DFT results

Compound	System	Functional	Remark	Core-level Ga 2p binding-energy shift (relative to its element's mean in the defect-free film) [eV]
amorphous InGaZnO4 of low density (5.24 g/cm³)	Ga atom (with a share of the trapped electrons; neighbours O at 1.87, 1.91 and 1.98 Å; nearest metal In at 2.70 Å; 1.52 Å from the defect) at an O vacancy (charge 0; the missing O was bonded to 1 In, 1 Ga and 1 Zn; nearest metals Ga at 1.5 Å, In at 1.9 Å, Zn at 3.0 Å, Zn at 3.4 Å and Zn at 3.7 Å)	HSE06 ΔSCF on r2SCAN geometries	not checked against measurements; a learned potential made the glass	-0.09